{"compound": "NbP", "space_group": "I41md", "system": "free-standing 0.78 nm diameter [110] nanowire, 14 atoms per repeat, as Nb7P7, 300 K, current along the wire", "method": "DFT (r2SCAN)", "remark": "not checked against measurements; magnetic here, unlike the bulk, perhaps spuriously", "ballistic conductance (Fermi level shifted by -0.2 eV) [G₀]": 3.80, "ballistic conductance (Fermi level shifted by -0.1 eV) [G₀]": 3.10, "ballistic conductance (Fermi level shifted by +0.1 eV) [G₀]": 3.31, "ballistic conductance (Fermi level shifted by +0.2 eV) [G₀]": 3.14}
{"compound": "ruthenium aluminide", "space_group": "#221", "system": "freestanding 1.33-nm-diameter nanowire oriented along the [111] direction, 54 atoms per unit cell, composition Al27Ru27, T = 300 K, transport along the wire axis", "method": "RPBE on rescaled r2SCAN geometries", "remark": "not checked against measurements; functionals differ widely on its moments; the k-mesh may miscount a channel", "ballistic conductance [G₀]": 9.80, "ballistic conductance per cross-sectional area [×10¹⁵ S/m²]": 0.534, "ratio to the bulk's ballistic conductance per area": 0.395, "ratio to the bulk's conductivity (at the same constant relaxation time)": 0.125, "share of the ballistic conductance in the majority spin channel [%]": 49}